formula  symmetry  method  result
CaAl2La  Fm-3m  r²SCAN+D4  near-Fermi-level density of states (DOS, window half-width ≈ 0.2 eV) 0.647 states/eV per atom; Fermi velocity averaged over the Fermi surface 5.112 10⁵ m/s
TaMo3Ni2  Fmm2  GGA-PBEsol  near-Fermi-level density of states (DOS, window half-width ≈ 0.2 eV) 0.949 states/eV per atom; polycrystalline shear modulus in the Voigt-Reuss-Hill approximation 113.0 GPa; Young's modulus (Voigt–Reuss–Hill average) 296.5 GPa; polycrystalline Poisson's ratio ν (Hill average) 0.312; longitudinal sound velocity v_l (polycrystalline) 5.991 km/s; isotropic aggregate V_S 3.132 km/s